Computed values

| Formula | Space group | Functional | Remark | net magnetic moment μ [μB per atom] |
|---|---|---|---|---|
| Cu2CsIBr2 | P2_1/m | r2SCAN+rVV10 | - | 0.0 |
| silver zinc tin sulfide (Ag2ZnSnS4) | I-4 | r²SCAN | - | 0.0 |
| Ta2NiEuBa2O9 | P3m1 | r2SCAN+U | the magnetic order is undecided | 0.0 |
| Sn2ZnCl6 | P2/c | r2SCAN+rVV10 | - | 0.0 |